Relaxed structures from a DFT study of F on O's site next to interstitial H in Sc2O3 (Ia-3)

They can include metastable forms, forms that only their symmetry keeps from distorting, and reference structures, such as a clean host or a free molecule. Many lattices were held, and may come from another functional. Learned potentials proposed many of the starting structures, and made any amorphous part.

A supercell with the defect (1 F, 1 H, 47 O and 32 Sc atoms), relaxed in r2SCAN:
81
Lattice="0 9.8337 0 0 0 -9.8337 -9.8337 0 0" pbc="T T T"
Sc -4.834 0.016 -9.755
Sc -2.443 2.128 -9.832
Sc -4.929 4.915 -9.79
Sc -2.454 7.004 -9.804
Sc -7.398 7.673 -9.802
O -6.29 1.277 -8.911
O -3.534 3.612 -8.868
O -8.43 6.2 -8.907
O -1.392 8.542 -8.893
O -8.901 3.527 -8.552
O -5.864 8.436 -8.587
O -0.938 1.38 -8.545
O -3.982 6.309 -8.525
O -3.621 0.928 -8.419
O -6.217 3.957 -8.421
O -1.28 5.851 -8.444
O -8.552 8.882 -8.441
Sc -4.919 2.478 -7.702
Sc -0.013 7.371 -7.706
Sc -7.038 0.003 -7.382
Sc -7.716 4.908 -7.364
Sc -2.802 4.906 -7.369
Sc -2.101 9.803 -7.343
Sc -0.001 2.451 -7.031
Sc -4.916 7.373 -7.028
O -8.556 0.929 -6.307
O -1.277 3.961 -6.316
O -6.188 5.859 -6.301
O -3.637 8.889 -6.286
O -5.882 1.411 -6.21
O -3.972 3.537 -6.184
O -8.873 6.298 -6.225
O -0.953 8.423 -6.197
O -1.401 1.278 -5.856
O -8.422 3.614 -5.874
O -3.508 6.209 -5.92
O -6.321 8.557 -5.884
Sc -4.926 0.025 -4.931
Sc -7.375 2.123 -4.922
Sc -2.458 2.803 -4.912
Sc -9.8 4.903 -4.925
Sc -7.373 7.025 -4.937
Sc -0.04 9.81 -4.933
Sc -4.836 4.985 -4.845
Sc -2.541 7.662 -4.808
O -1.243 6.225 -4.058
O -3.54 1.301 -3.977
O -6.294 3.638 -3.967
O -8.454 8.559 -3.994
O -8.927 1.399 -3.633
O -0.944 3.547 -3.632
O -5.912 6.324 -3.637
O -4.062 8.57 -3.607
O -6.24 0.938 -3.506
O -3.623 3.906 -3.501
O -8.519 5.852 -3.531
H -3.463 6.331 -3.483
O -1.317 8.879 -3.499
Sc -4.929 2.463 -2.797
Sc -9.806 7.368 -2.827
Sc -2.148 5.017 -2.551
Sc -2.835 0.017 -2.457
Sc -7.809 0.065 -2.522
Sc -7.022 4.926 -2.458
Sc -4.697 7.183 -2.223
Sc -0.035 2.495 -2.102
O -1.296 0.945 -1.386
O -8.547 3.987 -1.392
F -6.199 8.964 -1.417
O -3.988 1.379 -1.263
O -5.869 3.535 -1.273
O -0.941 6.337 -1.311
O -8.82 8.447 -1.298
O -3.579 5.738 -1.242
O -6.248 6.263 -0.969
O -3.555 8.501 -0.952
O -8.455 1.296 -0.948
O -1.396 3.638 -0.939
Sc -7.381 2.808 -0.001
Sc -0.019 4.91 -0.021
Sc -0.006 9.829 -0.002

A supercell with the defect (1 F, 1 H, 47 O and 32 Sc atoms), relaxed in HSE06:
81
Lattice="0 9.8337 0 0 0 -9.8337 -9.8337 0 0" pbc="T T T"
Sc -4.835 0.017 -9.754
Sc -2.443 2.129 -9.832
Sc -4.927 4.915 -9.79
Sc -2.454 7.004 -9.804
Sc -7.4 7.671 -9.8
O -6.289 1.278 -8.906
O -3.535 3.611 -8.865
O -8.432 6.2 -8.903
O -1.392 8.542 -8.889
O -8.898 3.528 -8.552
O -5.867 8.44 -8.586
O -0.94 1.379 -8.544
O -3.979 6.306 -8.522
O -3.62 0.932 -8.421
O -6.217 3.955 -8.424
O -1.28 5.854 -8.446
O -8.552 8.878 -8.443
Sc -4.919 2.477 -7.701
Sc -0.014 7.371 -7.705
Sc -7.04 0.003 -7.38
Sc -7.715 4.908 -7.364
Sc -2.801 4.906 -7.368
Sc -2.102 9.805 -7.344
Sc -0.001 2.452 -7.032
Sc -4.915 7.372 -7.028
O -8.556 0.933 -6.306
O -1.277 3.959 -6.313
O -6.19 5.862 -6.3
O -3.638 8.886 -6.287
O -5.883 1.409 -6.21
O -3.968 3.537 -6.186
O -8.87 6.296 -6.226
O -0.953 8.428 -6.198
O -1.399 1.28 -5.859
O -8.423 3.613 -5.878
O -3.51 6.207 -5.918
O -6.32 8.556 -5.886
Sc -4.926 0.024 -4.93
Sc -7.375 2.124 -4.923
Sc -2.458 2.802 -4.911
Sc -9.801 4.903 -4.925
Sc -4.841 4.979 -4.851
Sc -7.372 7.025 -4.936
Sc -0.04 9.812 -4.934
Sc -2.537 7.659 -4.81
O -1.239 6.223 -4.056
O -3.542 1.303 -3.972
O -6.295 3.635 -3.963
O -8.458 8.56 -3.992
O -8.927 1.398 -3.634
O -0.947 3.548 -3.631
O -5.91 6.318 -3.639
O -4.058 8.571 -3.608
O -6.243 0.942 -3.51
O -3.624 3.907 -3.505
O -8.515 5.856 -3.533
H -3.458 6.329 -3.483
O -1.318 8.876 -3.5
Sc -4.929 2.463 -2.797
Sc -9.808 7.368 -2.827
Sc -2.835 0.015 -2.456
Sc -7.813 0.068 -2.523
Sc -7.022 4.927 -2.459
Sc -2.15 5.015 -2.55
Sc -4.691 7.178 -2.23
Sc -0.035 2.495 -2.102
O -1.296 0.947 -1.383
O -8.546 3.985 -1.39
F -6.203 8.98 -1.41
O -3.985 1.376 -1.262
O -5.87 3.538 -1.272
O -0.944 6.335 -1.312
O -8.818 8.45 -1.298
O -3.578 5.741 -1.238
O -8.457 1.298 -0.951
O -6.248 6.268 -0.973
O -3.559 8.498 -0.956
O -1.393 3.636 -0.941
Sc -7.381 2.808 -0.001
Sc -0.019 4.91 -0.02
Sc -0.006 9.831 0

A supercell with the defect (1 F, 1 H, 47 O and 32 Sc atoms), relaxed in PBEsol:
81
Lattice="0 9.8337 0 0 0 -9.8337 -9.8337 0 0" pbc="T T T"
Sc -4.833 0.019 -9.751
Sc -2.441 2.122 -9.832
Sc -4.929 4.916 -9.791
Sc -2.453 7 -9.805
Sc -7.401 7.678 -9.801
O -6.287 1.279 -8.906
O -3.537 3.612 -8.867
O -8.432 6.203 -8.904
O -1.39 8.542 -8.891
O -8.898 3.532 -8.55
O -5.866 8.439 -8.584
O -0.938 1.378 -8.543
O -3.98 6.305 -8.527
O -3.619 0.932 -8.42
O -6.216 3.957 -8.424
O -1.28 5.853 -8.447
O -8.551 8.881 -8.444
Sc -4.918 2.48 -7.704
Sc -0.013 7.371 -7.713
Sc -7.032 0.004 -7.38
Sc -7.719 4.91 -7.363
Sc -2.807 4.905 -7.37
Sc -2.094 9.803 -7.343
Sc 0 2.452 -7.026
Sc -4.918 7.372 -7.024
O -8.554 0.933 -6.304
O -1.277 3.958 -6.311
O -6.188 5.862 -6.296
O -3.636 8.887 -6.285
O -5.881 1.408 -6.209
O -3.968 3.54 -6.183
O -8.873 6.295 -6.225
O -0.95 8.428 -6.199
O -1.397 1.279 -5.858
O -8.423 3.614 -5.877
O -3.509 6.211 -5.925
O -6.318 8.556 -5.885
Sc -4.925 0.023 -4.931
Sc -7.373 2.12 -4.922
Sc -2.458 2.806 -4.913
Sc -9.801 4.903 -4.924
Sc -7.374 7.02 -4.938
Sc -0.039 9.81 -4.934
Sc -4.826 4.994 -4.835
Sc -2.541 7.669 -4.811
O -1.248 6.225 -4.054
O -3.543 1.298 -3.973
O -6.292 3.638 -3.962
O -8.458 8.56 -3.993
O -8.926 1.398 -3.634
O -0.945 3.55 -3.63
O -5.917 6.321 -3.635
O -4.053 8.561 -3.609
O -6.241 0.939 -3.511
O -3.62 3.9 -3.503
O -8.52 5.855 -3.535
H -3.483 6.305 -3.507
O -1.318 8.877 -3.503
Sc -4.93 2.462 -2.802
Sc -9.807 7.369 -2.831
Sc -2.142 5.015 -2.554
Sc -2.839 0.013 -2.455
Sc -7.815 0.069 -2.523
Sc -7.019 4.925 -2.459
Sc -4.696 7.176 -2.22
Sc -0.035 2.496 -2.095
O -1.296 0.946 -1.382
O -8.547 3.986 -1.389
F -6.207 8.98 -1.405
O -3.985 1.375 -1.262
O -5.871 3.537 -1.272
O -0.943 6.333 -1.313
O -8.821 8.451 -1.298
O -3.577 5.743 -1.248
O -6.246 6.265 -0.972
O -3.56 8.499 -0.955
O -8.459 1.3 -0.95
O -1.393 3.636 -0.938
Sc -7.381 2.813 0
Sc -0.019 4.91 -0.02
Sc -0.004 9.831 -0.001

A supercell with the defect (1 F, 1 H, 47 O and 32 Sc atoms), relaxed in RPBE:
81
Lattice="0 9.8337 0 0 0 -9.8337 -9.8337 0 0" pbc="T T T"
Sc -4.83 0.013 -9.75
Sc -4.933 4.915 -9.787
Sc -2.453 7.003 -9.803
Sc -7.4 7.67 -9.802
O -6.298 1.27 -8.915
O -3.526 3.614 -8.869
O -8.422 6.194 -8.909
O -1.401 8.546 -8.896
O -8.905 3.519 -8.556
O -5.862 8.427 -8.591
O -0.934 1.387 -8.549
O -3.986 6.316 -8.528
O -3.623 0.927 -8.408
O -6.214 3.957 -8.412
O -1.276 5.847 -8.436
O -8.557 8.883 -8.434
Sc -4.918 2.478 -7.699
Sc -0.015 7.371 -7.706
Sc -7.04 0.004 -7.383
Sc -7.714 4.909 -7.363
Sc -2.802 4.905 -7.369
Sc -2.1 9.802 -7.343
Sc -0.001 2.45 -7.032
Sc -4.918 7.374 -7.027
O -8.56 0.926 -6.315
O -1.273 3.963 -6.323
O -6.183 5.854 -6.305
O -3.642 8.894 -6.295
O -5.881 1.42 -6.207
O -3.977 3.532 -6.177
O -8.876 6.306 -6.223
O -0.953 8.414 -6.191
O -1.409 1.275 -5.853
O -8.413 3.617 -5.874
O -3.498 6.209 -5.919
O -6.33 8.561 -5.881
Sc -4.926 0.028 -4.933
Sc -7.374 2.125 -4.92
Sc -2.458 2.803 -4.912
Sc -9.798 4.9 -4.925
Sc -7.374 7.026 -4.938
Sc -0.041 9.81 -4.933
Sc -4.83 4.993 -4.837
Sc -2.543 7.666 -4.807
O -1.25 6.223 -4.065
O -3.532 1.298 -3.977
O -6.301 3.644 -3.969
O -8.447 8.564 -3.999
O -8.931 1.408 -3.638
O -0.94 3.54 -3.636
O -5.915 6.337 -3.637
O -4.066 8.564 -3.61
O -6.236 0.938 -3.5
O -3.623 3.906 -3.489
O -8.523 5.849 -3.524
H -3.471 6.322 -3.491
O -1.313 8.882 -3.489
Sc -4.93 2.462 -2.795
Sc -9.805 7.37 -2.827
Sc -2.145 5.019 -2.554
Sc -2.835 0.016 -2.454
Sc -7.809 0.067 -2.523
Sc -7.022 4.925 -2.456
Sc -4.696 7.18 -2.22
Sc -0.035 2.495 -2.101
O -1.291 0.942 -1.393
O -8.551 3.989 -1.4
F -6.185 8.959 -1.44
O -3.992 1.385 -1.257
O -5.866 3.526 -1.266
O -0.936 6.346 -1.307
O -8.82 8.44 -1.296
O -3.58 5.731 -1.246
O -6.256 6.257 -0.966
O -8.446 1.292 -0.945
O -1.407 3.644 -0.941
O -3.545 8.502 -0.95
Sc -2.442 2.129 0.001
Sc -7.382 2.806 0
Sc -0.02 4.909 -0.021
Sc -0.006 9.828 -0.003
